Simulation summary

Task: estimate the AM05 result for GeSi₂N₄ (Pm, no. 6) (uniaxial [001] strain of -3%).
Answer: electron effective mass m* 0.41 m_e